Simulation summary

formula & space group & case & functional & remark & result \\
\hline
NbC & #225 & Cu replacing Nb & DFT-r2SCAN & not checked against measurements & heat of solution of copper (references: bulk Cu and bulk Nb) 4.37 eV \\
single gas-phase pair of neutral O and Mn atoms & - & lowest potential curve found, separated-atom asymptote set to zero & scalar-relativistic CCSD(T) & not checked against measurements & E$_{int}$ at R = 0.125 Å 9828.1 eV; E$_{int}$ at R = 0.15 Å 7143.5 eV; E$_{int}$ at R = 0.2 Å 4077.9 eV; E$_{int}$ at R = 0.25 Å 2519.0 eV; E$_{int}$ at R = 0.3 Å 1665.3 eV; E$_{int}$ at R = 0.35 Å 1161.5 eV \\
aqueous cleavage of the Si-H bond of Si(AsH2)(SiH3)(OH)-H (a cluster model of silicon with arsenic) by F⁻ & - & plus 3 explicit H2O, etchant conc. 1 M, proceeding associatively & ωB97M-V/SMD//B3LYP-D4 & this method missed its lab check & Gibbs free energy barrier at 25 °C (largest rise from the reactants or any preceding minimum) 85.6 kJ/mol; log₁₀(k$_{TST}$/s⁻¹) per bond (25 °C, [etchant] = 1 M) -2.2; base-10 logarithm of the second-order rate constant per bond in L/(mol·s) from the Eyring equation at 25 °C and infinite dilution -2.2 \\
alpha-Ge & - & interstitial H atom, at the measured lattice, charge +1, D3d symmetry, local vibrational mode: the 2nd highest of 2, a bend or wag of H across its bonds to Ge and Ge, 2-fold degenerate & DFT-r2SCAN & less sure, as it changed much in a smaller cell & harmonic frequency 341 1/cm \\
wurtzite GaN & - & O replacing N, charge +1, atom: N with 4 Ga at 1.92 to 1.96 Å, 3.2 Å from the defect & HSE06 ΔSCF on r2SCAN geometries & such values missed their lab check & E$_{B}$(N 1s) − E$_{B}$(N 1s, perfect crystal) 0.51 eV \\
bare Mo(110) surface & - & MoO2Cl2 adsorbed on a full inhibitor layer of pyrrole (bound by pyrrole → C4H4N* + ½ H2; 4.6 per nm²), supercell area 1.54 nm², p$_{gas}$ = 10 Pa & transition-state theory on rev-vdW-DF2//r2SCAN+rVV10 & not checked against measurements; the adsorbed precursor is ionized, so this holds only at about one per cell; with estimated vibrations & common logarithm of the fraction of sites occupied by the intact molecule at equilibrium at 400 °C, disregarding reactions -8.2 \\
4H-SiC & - & complex of a Si monovacancy and P replacing Si, 4H polytype, charge -2, spin 1/2, on the hexagonal site of Si and the quasi-cubic site of Si, about C1 symmetry, nucleus: C with 3 Si at 1.78 to 1.79 Å, 3.38 Å from the atom with the most spin & DFT-HSE06 & - & smallest-magnitude principal value of the ¹³C hyperfine tensor 13.4 MHz; principal ¹³C hyperfine coupling constant of intermediate magnitude 13.5 MHz; largest-magnitude principal component of the carbon-13 HFC tensor 46.5 MHz; core-polarization contribution to the ¹³C isotropic hyperfine coupling constant -12.4 MHz \\
single gas-phase pair of neutral Sc and Cs atoms & - & lowest potential curve found, separated-atom asymptote set to zero & scalar-relativistic CCSD(T) & not checked against measurements & E$_{int}$ at R = 2.6 Å 1.009 eV; E$_{int}$ at R = 2.8 Å 0.621 eV; E$_{int}$ at R = 3 Å 0.402 eV \\